Simulation summary

Calculations on a surface Ti atom (bonded to 5 N, and to Cl of the adsorbate; 0.1 Å below the adsorbate-free surface's top heavy atom; one of 3 alike) beside reacted PCl3 (split into Cl2P (on Ti) and Cl (on Ti)) on bare TiN(100) (coverage 0.86 per nm²) with r2SCAN+rVV10 (remark: other products may be lower) yield a shortest bond length Ti-N of 2.05 Å, a longest bond length Ti-N of 2.12 Å and a bond length Ti-Cl (to the adsorbate) of 2.67 Å.